With GGA-PBE, we obtain for a neutral Vac_Ni center in PdNiGe in P4/nmm, No. 129 (24-atom cell, from the pure elements) a defect formation enthalpy ΔHf of 0.90 eV.
With GGA-PBE, we obtain for a S_F center in Ca3PbF8 in Pm-3m, No. 221 (1 in 16) a substitution energy of 6.16 eV.
With PBE0@PBE, we obtain for AlIn3Se4 in P1, No. 1 a theoretical Eg^dir of 2.817 eV.
Calculations on a neutral Te_Mo center in MoNbTe4 in P-6m2, No. 187 (24-atom cell) with rev-vdW-DF2 yield an average nearest-neighbor outward relaxation at the defect site of 0.214 Å and a maximum host-atom displacement Δr_max of 0.214 Å.
With PBE0@PBE, we obtain for an Ag_Zn center in BeZnO2 in I-42d, No. 122 (1 in 10) a theoretical maximum bandgap in the neighbourhood of the Fermi energy of 2.354 eV, a theoretical E_LUMO − E_HOMO of 2.074 eV, a net spin magnetic moment per cell of 1 Bohr magnetons and a maximum site-projected spin moment of 0.329 Bohr magnetons.
With PET-OMat-S (machine-learned potential), we obtain for In2Al5 in C2/m, No. 12 an E_f of 0.09 eV/atom.
With LDA, we obtain for a neutral Vac_Zr center in HfZrAl in Ima2, No. 46 (24-atom cell) an average nearest-neighbor outward relaxation at the defect site of -0.087 Å and a maximum host-atom displacement Δr_max of 1.550 Å.
With PET-OMat-S (machine-learned potential), we obtain for GeSeS in I2_12_12_1, No. 24 an atomic volume of 27.8 A^3/atom.
Calculations on LaGaSb2 in C2221 with PET-OMat-S (machine-learned potential) yield an atomic volume of 28.2 A^3/atom.
Calculations on HfGeSi4N8 in Pm with GFN1-xTB (tight binding) (remark: doubtful: the cell and its end members may not have kept one structure) yield a ΔH_mix relative to GeSi2N4 (P21/m) and HfSi2N4 (P21/m) of -90.04 meV per atom.
Calculations on a neutral Ga_P center (site 1 of 2) in Ga4P3N in Amm2, No. 38 (32-atom cell, from the pure elements) with PET-OMat-S (machine-learned potential) yield a defect formation enthalpy ΔHf of 2.56 eV.
In the lab, SiO2 (phase not stated) shows an electron affinity of 0.9 eV. With LDA, we obtain for the (0 0 1) surface plane of low cristobalite (silica) (12.0 Å film) an electron affinity (EA) of 4.46 eV.